Computed values

The reaction In-O + H2O → In-OH + H-O of one molecule with one In-O bond in amorphous InGaZnO4 (at one 2.12 Å bond picked for a low transition state, with the attacked In bonded to 6 O, and the leaving O to 1 Zn and 2 In at angles of 116° and 138° to the bond, in the product) was studied in r2SCAN+rVV10 (remark: a learned potential made the glass; other bonds change too; the attacked bond doesn't fully break), where its internuclear distance r between the attacked indium and the leaving oxygen equals 2.61 Å, its In···O separation of the attacked centre and the guest molecule's O equals 2.26 Å, its distance between the O of the molecule and the transferred H equals 1.71 Å and its O(leaving)–H(transferred) distance equals 0.99 Å.
Within r2SCAN+rVV10, the reaction In-O + H2O → In-OH + H-O of one molecule with one In-O bond in In2O3 with an amorphous structure (product side, one reacting bond of 2.02 Å picked for a low-energy TS, attacked In centre bearing 6 O, departing O bearing 3 In at 98° and 138° to the reacting bond) (remark: a learned potential made the glass; other bonds change too; the attacked bond doesn't fully break) is found to have an internuclear distance r between the attacked indium and the leaving oxygen of 2.08 Å, an In···O separation of the attacked centre and the guest molecule's O of 2.20 Å, a distance between the O of the molecule and the transferred H of 3.19 Å and an O(leaving)–H(transferred) distance of 1.05 Å.